1. Sr2NiSi in R3m: r2SCAN meta-GGA formation enthalpy -0.38 eV per atom
2. MoNb₂Hf in No. 216: r2SCAN meta-GGA magnetic moment 0.00 μ_B/atom
3. IrFe₈ in No. 148: r2SCAN meta-GGA formation enthalpy -0.08 eV per atom
4. FeAg₁₈N₆Se₅O₁₈(0001) surface in No. 143: r2SCAN meta-GGA surface energy per unit area 0.47 J/m²